Crystal & Space group & Case & Functional & Remark & Energy of substitution [eV] \\
\hline
PbO2 & Pnma & Re substituting for Pb, 1 in 8 & GGA-PBEsol & - & -3.94 \\
Ga$_2$Sc$_5$Te & Fmmm & point defect $\mathrm{Al_{Ga}}$, 1 in 8 & HSE & - & 0.54 \\
Pb7Se5Te2 & C2/m & In substituting for Pb (site 1 of 4), 1 in 21 & PET-MAD-S 1.6 (machine-learned potential) & - & 0.32 \\
L21 AlCo$_2$Nb & - & point defect $\mathrm{Ni_{Co}}$, 1 in 16 & GGA-PBEsol & - & 0.19 \\
Pb$_3$S$_2$Te & C2/c & point defect $\mathrm{In_{Pb}}$ (site 1 of 2), 1 in 18 & r²SCAN & doubtful & 0.42 \\
MgC2 & P42/mnm & Nb substituting for Mg, 1 in 16 & GGA-PBEsol & - & 1.06 \\
PtIrSi$_4$ & Fddd & point defect $\mathrm{Sb_{Si}}$, 1 in 16 & SevenNet-l3i5 (machine-learned potential) & - & 0.91 \\
CuLaBaS$_3$ & Pnma & point defect $\mathrm{Zn_{Cu}}$, 1 in 8 & PET-MAD-S 1.6+D3(BJ) (machine-learned potential) & - & -0.18 \\
Hg$_5$CdTe$_6$ & P1 & point defect $\mathrm{Au_{Hg}}$ (site 3 of 5), 1 in 10 & r²SCAN+D3(BJ)-ATM & - & 0.73 \\
In2SiO5 & P-1 & Mg substituting for In (site 4 of 4), 1 in 8 & GGA-PBEsol & - & -0.35 \\
MoVO$_5$ & P4/n & point defect $\mathrm{W_{Mo}}$, 1 in 4 & OFR2 & doubtful: it includes the strain energy of another functional's geometry & -0.34 \\
CuCo$_6$ & C2/m & point defect $\mathrm{Ga_{Co}}$ (next to 10 Co and 2 Cu), 1 in 30 & GGA-PBEsol & - & -0.54 \\